DFT results

When F on O's site in RbNa2BO3 (Pmmn) (site 2b at 0.25 0.75 0.96) is calculated with HSE06, the (+/0) defect level above the top of the valence band is 4.21 eV, the (+/0) defect level below the bottom of the conduction band is 0.64 eV, the (0/-) defect level above the top of the valence band is 4.52 eV and the (0/-) defect level below the bottom of the conduction band is 0.33 eV.
We ran HSE06 on a lithium-site vacancy in orthorhombic Li6NBr3 (No. 73) (site 16f at 0.11 0.11 0.46) and found that its (0/-) defect level above the top of the valence band is 1.71 eV and its (0/-) defect level below the bottom of the conduction band is 1.78 eV.